First-principles data

With r²SCAN+rVV10, we obtain for VTa2NbC4 in Pmm2 (-0.75% uniaxial strain along [100]) a ΔE vs. the undeformed cell of 1.027 meV atom⁻¹ and a uniaxial stress (+ tensile, − compressive) of -3.820 GPa.
Calculations on a freestanding sheet of ZnWO4 (strained +1% along both in-plane axes) with GGA-PBEsol yield a ΔE vs. the undeformed cell of 1.093 meV atom⁻¹ and a mean in-plane 2D stress (positive = tensile) of 1.635 N/m.
Calculations on Pb3WO5BrCl in Cmcm (ε_biax = -3% in the (010) plane, all other strains zero) with r²SCAN (remark: doubtful) yield a ΔE vs. the undeformed cell of 17.39 meV atom⁻¹.
With r²SCAN, we obtain for TaVN2 in Amm2 (ε_biax = +1.6% in the (001) plane, all other strains zero) a ΔE vs. the undeformed cell of 13.03 meV atom⁻¹ and a half-trace of the in-plane stress tensor (compression negative) of 13.27 GPa.
Calculations on LiNbO3-type ZnGeO3 in R3c (ε_biax = +2% in the (0001) plane, all other strains zero) with PBE+D3 yield a ΔE vs. the undeformed cell of 11.64 meV atom⁻¹ and a half-trace of the in-plane stress tensor (compression negative) of 8.904 GPa.
Calculations on cubic WO3 (under uniaxial strain of -1.5% in the [111] direction) with GGA-PBE yield a ΔE vs. the undeformed cell of 1.854 meV atom⁻¹ and a uniaxial stress (+ tensile, − compressive) of -2.809 GPa.
With GGA-PBEsol, we obtain for AlBN2 in P3m1 (-2% biaxial strain in the (0001) plane) a ΔE vs. the undeformed cell of 12.93 meV atom⁻¹ and a half-trace of the in-plane stress tensor (compression negative) of -12.88 GPa.
Calculations on ordered Mg0.25Zn0.75O in Pmm2 ((001) biaxial strain, ε = +0.75%) with BLYP+D3 yield a ΔE vs. the undeformed cell of 0.261 meV atom⁻¹ and a half-trace of the in-plane stress tensor (compression negative) of 0.510 GPa.